{"formula": "4H-SiC", "sg": "P63mc, hexagonal", "case": "point defect Ta_i, 4H polytype, charge 0, spin 1/2, about C3v symmetry, nucleus: C with 4 Si at 1.79 to 2.00 Å and 1 Ta at 2.20 Å, 2.2 Å from the atom with the most spin, mean of 3 alike", "xc": "HSE06 hybrid DFT", "isotropic ¹³C hyperfine coupling a [MHz]": 4.17, "axial ¹³C hyperfine coupling b (A∥ = a + 2b) [MHz]": 4.36, "net spin on the atom (in its Voronoi cell) [electrons]": 0.063, "net s spin on the atom (in its PAW sphere) [electrons]": 0.001, "net p spin on the atom (in its PAW sphere) [electrons]": 0.021}